First-principles data

## RhAsI in P3m1, sheet, 2-layer
r²SCAN results
calculated band gap: 0.0 eV

## Ga4AlPAs4 in Cm, neutral Ga vacancy defect (Vac_Ga) (site 4 of 4), relative to the pure elements, supercell of 30 atoms
PET-OMat-S (machine-learned potential) results
formation energy: 3.6 eV